r2SCAN+rVV10 gives La2NiAgZn in P2_1/m a density of electronic states g(E) within roughly 0.2 eV on either side of the Fermi level of 0.756 states/eV per atom.
GGA-PBEsol predicts that LaAuGe2 in P2_1/m has a V/N of 21.6 Å³/atom.
HSE06 hybrid DFT gives a Co-for-Ni substitution (site 2 of 2) in Ni6ZnSn in P-6m2 (1 in 18) (remark: doubtful: the cells may be in different spin or electronic states, so their differences needn't come from the stated change) a density of electronic states g(E) within roughly 0.4 eV on either side of the Fermi level of 0.236 states/eV per atom, a spin polarization P close to the Fermi level of -8.69 %, a total spin magnetic moment of the cell of 13.15 μB and a largest on-site spin moment of 2.169 μB.
r2SCAN+rVV10 predicts that ordered SnPtS0.5Se3.5 in Cm has a V/N of 23.5 Å³/atom.
PBEsol+D3(BJ) predicts that ordered Cd0.5Hg0.5S0.5Se0.5 in P3m1 (remark: doubtful: it includes the strain energy of another functional's geometry) has a heat of formation of -0.37 eV per atom.
r2SCAN+rVV10 gives the (001) surface of Y3Co in Pnma (6.2 Å film) (remark: doubtful: it includes the strain energy of another functional's geometry) a surface formation energy of 1.22 J/m2.
GGA-PBEsol predicts that NbMoCr3C2 in Cm has a heat of formation of -0.20 eV per atom.
r2SCAN+rVV10+SOC predicts that a two-dimensional crystal of ordered W0.8Mo0.2S1.4Se0.6 in Cm (2 layers) (remark: doubtful) has a VBM depth below vacuum of 5.56 eV.
PET-OMat-S (machine-learned potential) predicts that a neutral Ga vacancy (5-fold site) in Sr2AgGa3Ge4 in P-4m2 (30-atom cell, from the pure elements) has a formation energy of 0.64 eV.
GGA-PBEsol gives the (100) surface of MoPd7 in I4/mmm (3.9 Å film) a theoretical E_gap of 0.00 eV.
r2SCAN meta-GGA predicts that a Si-for-Al substitution (site 1 of 3) in InAl5 in P4/mmm (1 in 20) (remark: doubtful: the k-mesh, or the interpolation on it, may be too coarse) has a lattice parameter along the a axis of 2.919 angstrom, a lattice parameter c of 12.34 angstrom and a ⟨dNN⟩ (dopant site, 12-fold coordination) of 2.809 angstrom.
BEEF-vdW gives a Si-for-Ga substitution (site 1 of 5) in Ba2CuGa7 in Cmm2 (1 in 21) (remark: doubtful) a density of electronic states g(E) within roughly 0.4 eV on either side of the Fermi level of 0.343 states/eV per atom.